First-principles data

m-O2Zr, O vacancy defect adjacent to La at the Zr position (Vac_O–La_Zr), charge -2, spin 1/2, on the O site with 3 Zr at a mean 2.09 Å, about C1 symmetry, nucleus: Zr with 6 O at 2.16 to 2.46 Å, with the most spin | HSE (remark: hardly checked against measurements for such a metal; much of the isotropic part may be the PAW potential's error; the isotropic part is numerically unsure by about 3 MHz; the orbital term is left out, and may be large; the isotropic part lacks core polarization) | isotropic ⁹¹Zr hyperfine coupling a -25.2 MHz
HfO4Zr (No. 7), native O interstitial adjacent to W at the Hf position (O_i–W_Hf), polar orthorhombic phase, Hf and Zr in alternate (001) planes, charge -1, spin 1/2, about C1 symmetry, nucleus: Zr with 7 O at 2.05 to 2.28 Å, 3.48 Å from the atom with the most spin | HSE (remark: hardly checked against measurements for such a metal; the isotropic part is numerically unsure by about 3 MHz; the isotropic part lacks core polarization) | isotropic ⁹¹Zr hyperfine coupling a -12.7 MHz
wurtzite AlN (P63mc), Zr on Al's site next to a vacancy of Al, charge -1, spin 1/2, about C1 symmetry, nucleus: Zr with 5 N at 1.93 to 2.52 Å, part of the defect, 4.27 Å from the atom with the most spin | HSE (remark: the isotropic part is numerically unsure by about 3 MHz; the isotropic part lacks core polarization) | isotropic ⁹¹Zr hyperfine coupling a 0.18 MHz
zircon (O4SiZr), N at the O position adjacent to La at the Zr position (N_O–La_Zr), charge +1, spin 1/2, about C1 symmetry, nucleus: Zr with 8 O at 2.08 to 2.33 Å, 4.25 Å from the atom with the most spin | r2SCAN on HSE06 geometries (remark: a lower, rearranged state exists; the isotropic part is numerically unsure by about 3 MHz; the isotropic part lacks core polarization; in a test radical the isotropic part was over 25% off the all-electron value) | isotropic ⁹¹Zr hyperfine coupling a -10.9 MHz
ferroelectric orthorhombic HfO2, Zr at the Hf position adjacent to C at the O position (Zr_Hf–C_O), charge +1, spin 1/2, on the O site with 4 Hf at a mean 2.18 Å, about C1 symmetry, nucleus: Zr with 7 O at 1.97 to 2.80 Å and 1 C at 2.25 Å, part of the defect, 2.25 Å from the atom with the most spin | r2SCAN on HSE06 geometries (remark: the isotropic part is numerically unsure by about 3 MHz; the electron may be partly the host's own; the isotropic part lacks core polarization; in a test radical the isotropic part was over 25% off the all-electron value) | isotropic ⁹¹Zr hyperfine coupling a 7.64 MHz